First-principles data

the N_O defect in a-In-Ga-Zn-O with a cation ratio of In:Ga:Zn = 2:1:1 (charge -1, as a nitride ion, with N bonded to Ga at 1.87 Å, Ga at 1.92 Å, In at 2.14 Å, In at 2.31 Å) was studied in r²SCAN (remark: a learned potential made the glass), where its highest harmonic wavenumber of the defect's atoms, with the host held equals 724 cm-1 and its Bader charge of that N equals -1.60 e.

Within r²SCAN, one H2O inserted into the amorphous InGaZnO4 network as either an intact molecule or a pair of hydroxyls (charge 0, as two hydroxyls, with O bonded to In at 2.15 Å, In at 2.25 Å, Ga at 2.27 Å, and O bonded to Zn at 2.05 Å, Zn at 2.12 Å, In at 2.38 Å) (remark: a learned potential made the glass) is found to have a highest harmonic wavenumber of the defect's atoms, with the host held of 3599 cm-1 and a mean Bader charge of that O of -1.29 e.

Within r²SCAN, Cl_O in amorphous In-Ga oxide (In:Ga = 1:1) (charge +1, as a chloride ion, with Cl bonded to In at 2.53 Å, In at 2.56 Å, In at 2.59 Å) (remark: a learned potential made the glass) is found to have a highest harmonic wavenumber of the defect's atoms, with the host held of 290 cm-1 and a Bader charge of that Cl of -0.65 e.

fluorine interstitial defect in a-Ga-Zn-O, Ga/Zn = 1/5 (-1 charge state, F as fluoride coordinated to two Zn atoms at 1.93 and 1.99 Å) was studied in r²SCAN (remark: a learned potential made the glass), where its highest harmonic wavenumber of the defect's atoms, with the host held equals 468 cm-1 and its Bader charge of that F equals -0.80 e.

one added water molecule (whole or as two hydroxyls) in amorphous In-Ga-Zn oxide (In:Ga:Zn = 1:3:6) (charge 0, as two hydroxyls, with O bonded to Zn at 2.01 Å, Zn at 2.22 Å, In at 2.28 Å, and O bonded to Ga at 2.06 Å, In at 2.17 Å, In at 2.20 Å) was studied in r²SCAN (remark: a learned potential made the glass), where its highest harmonic wavenumber of the defect's atoms, with the host held equals 3297 cm-1 and its mean Bader charge of that O equals -1.31 e.

Within r²SCAN, oxygen interstitial defect in a-Ga-Zn-O, Ga/Zn = 5/1 (charge -2, as an oxide ion, with O bonded to Ga at 1.84 Å, Ga at 1.98 Å, Ga at 2.02 Å) (remark: a learned potential made the glass) is found to have a highest harmonic wavenumber of the defect's atoms, with the host held of 663 cm-1 and a Bader charge of that O of -1.35 e.

Within r²SCAN, the Cl_O defect in a-In-Ga-Zn-O with a cation ratio of In:Ga:Zn = 3:2:1 (charge +1, as a chloride ion, with Cl bonded to Ga at 2.34 Å, In at 2.48 Å) (remark: a learned potential made the glass) is found to have a highest harmonic wavenumber of the defect's atoms, with the host held of 262 cm-1 and a Bader charge of that Cl of -0.60 e.

Within r²SCAN, N on O's site in amorphous Ga-Zn oxide (Ga:Zn = 2:1) (charge -1, as a nitride ion, with N bonded to Ga at 1.86 Å, Ga at 1.86 Å, Ga at 1.89 Å, Zn at 2.05 Å) (remark: a learned potential made the glass) is found to have a highest harmonic wavenumber of the defect's atoms, with the host held of 818 cm-1 and a Bader charge of that N of -1.62 e.

F on O's site in amorphous In-Ga-Zn oxide (In:Ga:Zn = 3:1:1) (charge -1, as a fluoride ion, with two electrons trapped near it, with F bonded to Zn at 2.02 Å, In at 2.11 Å) was studied in r²SCAN (remark: a learned potential made the glass; in a larger cell the conduction band may take its electrons), where its highest harmonic wavenumber of the defect's atoms, with the host held equals 422 cm-1 and its Bader charge of that F equals -0.81 e.

Within r²SCAN, F_O in amorphous In-Ga oxide (In:Ga = 1:2) (+1 charge state, F as fluoride coordinated to two Ga atoms at 1.86 and 2.00 Å) (remark: a learned potential made the glass) is found to have a highest harmonic wavenumber of the defect's atoms, with the host held of 496 cm-1 and a Bader charge of that F of -0.79 e.

Within r²SCAN, F_O in amorphous Ga-Zn oxide (Ga:Zn = 1:1) (charge -1, as a fluoride ion, with two electrons trapped near it, with F bonded to Ga at 1.89 Å, Zn at 2.29 Å) (remark: a learned potential made the glass) is found to have a highest harmonic wavenumber of the defect's atoms, with the host held of 398 cm-1 and a Bader charge of that F of -0.80 e.

Within r²SCAN, N on O's site in amorphous In2O3 (charge -1, as a nitride ion, with N bonded to In at 2.13 Å, In at 2.24 Å, In at 2.26 Å, In at 2.31 Å) (remark: a learned potential made the glass) is found to have a highest harmonic wavenumber of the defect's atoms, with the host held of 535 cm-1 and a Bader charge of that N of -1.51 e.

Within r²SCAN, interstitial O in amorphous In-Ga-Zn-O with an In:Ga:Zn atomic ratio of 1:3:2 (charge -2, as an oxide ion, with O bonded to Zn at 1.96 Å, In at 2.01 Å, In at 2.17 Å) (remark: a learned potential made the glass) is found to have a highest harmonic wavenumber of the defect's atoms, with the host held of 618 cm-1 and a Bader charge of that O of -1.29 e.

interstitial O in amorphous In-Ga-Zn-O with an In:Ga:Zn atomic ratio of 1:4:1 (charge -2, as an oxide ion, with O bonded to Ga at 1.86 Å, Ga at 1.91 Å, In at 2.40 Å) was studied in r²SCAN (remark: a learned potential made the glass), where its highest harmonic wavenumber of the defect's atoms, with the host held equals 651 cm-1 and its Bader charge of that O equals -1.32 e.

incorporated water (one molecule, as H2O or two hydroxyls) in amorphous In-Ga-Zn-O with [In]:[Ga]:[Zn] = 2:3:1 (charge 0, as two hydroxyls, with O bonded to Ga at 1.92 Å, In at 2.26 Å, and O bonded to Ga at 1.85 Å, In at 2.28 Å) was studied in r²SCAN (remark: a learned potential made the glass), where its highest harmonic wavenumber of the defect's atoms, with the host held equals 3322 cm-1 and its mean Bader charge of that O equals -1.31 e.

chlorine interstitial defect in a-Ga-Zn-O, Ga/Zn = 1/2 (charge -1, as a chloride ion, with Cl bonded to Zn at 2.34 Å, Zn at 2.39 Å, Zn at 2.55 Å) was studied in r²SCAN (remark: a learned potential made the glass), where its highest harmonic wavenumber of the defect's atoms, with the host held equals 254 cm-1 and its Bader charge of that Cl equals -0.65 e.

F on O's site in amorphous In-Ga-Zn oxide (In:Ga:Zn = 4:2:3) (charge +1, as a fluoride ion, with F bonded to In at 2.10 Å, In at 2.23 Å, Zn at 2.31 Å) was studied in r²SCAN (remark: a learned potential made the glass), where its highest harmonic wavenumber of the defect's atoms, with the host held equals 449 cm-1 and its Bader charge of that F equals -0.80 e.

the F_O defect in a-In-Ga-Zn-O with a cation ratio of In:Ga:Zn = 2:2:1 (charge +1, as a fluoride ion, with F bonded to Ga at 2.11 Å, In at 2.19 Å, In at 2.21 Å, Zn at 2.42 Å) was studied in r²SCAN (remark: a learned potential made the glass), where its highest harmonic wavenumber of the defect's atoms, with the host held equals 369 cm-1 and its Bader charge of that F equals -0.80 e.

Within r²SCAN, interstitial F in amorphous In-Ga-Zn-O with an In:Ga:Zn atomic ratio of 3:1:2 (-1 charge state, F as fluoride coordinated to two In atoms at 2.07 and 2.11 Å) (remark: a learned potential made the glass) is found to have a highest harmonic wavenumber of the defect's atoms, with the host held of 489 cm-1 and a Bader charge of that F of -0.79 e.

Within r²SCAN, F_O in amorphous In-Zn oxide (In:Zn = 1:1) (charge -1, as a fluoride ion, with two electrons trapped near it, with F bonded to In at 2.07 Å, In at 2.22 Å) (remark: a learned potential made the glass; in a larger cell the conduction band may take its electrons) is found to have a highest harmonic wavenumber of the defect's atoms, with the host held of 434 cm-1 and a Bader charge of that F of -0.80 e.

Within r²SCAN, F_O in amorphous In-Ga oxide (In:Ga = 3:1) (charge +1, as a fluoride ion, with F bonded to In at 2.13 Å, In at 2.14 Å, Ga at 2.18 Å, In at 2.50 Å) (remark: a learned potential made the glass) is found to have a highest harmonic wavenumber of the defect's atoms, with the host held of 420 cm-1 and a Bader charge of that F of -0.80 e.

Within r²SCAN, interstitial Cl in amorphous In-Ga-Zn-O with an In:Ga:Zn atomic ratio of 1:1:2 (charge -1, as a chloride ion, with Cl bonded to Zn at 2.25 Å, Zn at 2.37 Å, Zn at 2.55 Å) (remark: a learned potential made the glass) is found to have a highest harmonic wavenumber of the defect's atoms, with the host held of 280 cm-1 and a Bader charge of that Cl of -0.65 e.

Within r²SCAN, F on O's site in amorphous In-Ga oxide (In:Ga = 2:1) (charge -1, as a fluoride ion, with two electrons trapped near it, with F bonded to Ga at 1.96 Å, In at 2.18 Å, In at 2.47 Å) (remark: a learned potential made the glass; in a larger cell the conduction band may take its electrons) is found to have a highest harmonic wavenumber of the defect's atoms, with the host held of 399 cm-1 and a Bader charge of that F of -0.81 e.

Within r²SCAN, interstitial F in amorphous In-Ga oxide (In:Ga = 1:5) (charge -1, as a fluoride ion, with F bonded to Ga at 2.03 Å, Ga at 2.09 Å) (remark: a learned potential made the glass) is found to have a highest harmonic wavenumber of the defect's atoms, with the host held of 383 cm-1 and a Bader charge of that F of -0.80 e.

Within r²SCAN, fluorine interstitial defect in a-In-Zn-O, In/Zn = 5/1 (-1 charge state, F as fluoride coordinated to three In atoms at 2.21, 2.32 and 2.36 Å) (remark: a learned potential made the glass) is found to have a highest harmonic wavenumber of the defect's atoms, with the host held of 360 cm-1 and a Bader charge of that F of -0.82 e.

Within r²SCAN, the Cl_O defect in a-In-Ga-Zn-O with a cation ratio of In:Ga:Zn = 5:1:6 (charge -1, as a chloride ion, with two electrons trapped near it, with Cl bonded to Zn at 2.26 Å, Zn at 2.32 Å, Zn at 2.37 Å, Zn at 2.53 Å) (remark: a learned potential made the glass; in a larger cell the conduction band may take its electrons) is found to have a highest harmonic wavenumber of the defect's atoms, with the host held of 304 cm-1 and a Bader charge of that Cl of -0.64 e.

Within r²SCAN, the F_O defect in a-In-Ga-Zn-O with a cation ratio of In:Ga:Zn = 2:1:2 (charge -1, as a fluoride ion, with two electrons trapped near it, with F bonded to Zn at 2.19 Å, In at 2.21 Å, In at 2.23 Å) (remark: a learned potential made the glass; the ion has left its site, so it's more like an interstitial near a neutral vacancy) is found to have a highest harmonic wavenumber of the defect's atoms, with the host held of 339 cm-1 and a Bader charge of that F of -0.80 e.

Within r²SCAN, Cl_O in amorphous In-Zn oxide (In:Zn = 2:1) (charge -1, as a chloride ion, with two electrons trapped near it, with Cl bonded to In at 2.61 Å, Zn at 2.63 Å, In at 2.67 Å, In at 2.77 Å) (remark: a learned potential made the glass; in a larger cell the conduction band may take its electrons) is found to have a highest harmonic wavenumber of the defect's atoms, with the host held of 243 cm-1 and a Bader charge of that Cl of -0.69 e.

Within r²SCAN, fluorine interstitial defect in a-In-Zn-O, In/Zn = 1/2 (q = -1, fluoride, d(F–Zn) = 2.03 Å, d(F–In) = 2.33 Å, 2.36 Å) (remark: a learned potential made the glass) is found to have a highest harmonic wavenumber of the defect's atoms, with the host held of 382 cm-1 and a Bader charge of that F of -0.82 e.